DFT results

At the RPBE//rev-vdW-DF2 level, the dissociation of adsorbed CH₃CH into adsorbed CH₃C and H on the Si/Ti-terminated Ti₅Si₃(0001) surface (remark: the program warned about an electronic state) shows a reaction barrier measured from the adsorbed reactant of 0.52 eV.